With HSE06 hybrid DFT, we obtain for Mo substituting for Fe (15-fold site) in Fe5Si3 in P63/mcm (1 in 20) (remark: doubtful: the cell isn't fully relaxed) a substitution energy of -0.57 eV. Calculations on a Te-for-S substitution (TeS) in beta-GaS in P63/mmc (1/16 substitution) with PET-OMat-S+D3(BJ) (machine-learned potential) yield a substitution energy of 1.16 eV.